| formula | space group | system | theory | result |
|---|---|---|---|---|
| tetragonal hafnium vanadium oxide HfVO4 | P-4m2 | - | DFT (PBE) | volume 10.4 Å³ per atom |
| cubic W-Co-Ni compound WCoNi2 | F-43m | - | vdW-DF-C09 | density of states within about 0.2 eV of the Fermi level 1.118 states/eV per atom; mean Fermi velocity 2.032 10⁵ m/s |
| chromium tantalum telluride CrTaTe4 | - | free-standing 2D crystal | DFT (PBEsol) | lattice constant a 3.641 Å; lattice constant b 6.284 Å; mean distance to the nearest neighbour 2.686 Å; height between the outermost atoms 3.658 Å |
| trigonal Nb-W-Mo compound Nb3W2Mo | P3m1 | -1.6% uniaxial strain along [11-20] | revPBE | density of states within about 0.2 eV of the Fermi level 0.642 states/eV per atom |